Calculated properties

## ZnMgO$_{2}$ (space group Cmmm), +1.6% biaxial strain in the (001) plane
GGA-PBE results
mean atomic volume: 13 Å^3/atom